Calculated properties

r2SCAN gives the IrNi (10-10) surface in R-3m, rhombohedral (5.3 Å film) an E_vac − EF of 4.91 eV. r2SCAN gives the Au2Cu3In (10-10) surface in P-62m, hexagonal (4.2 Å film) an E_vac − EF of 4.67 eV.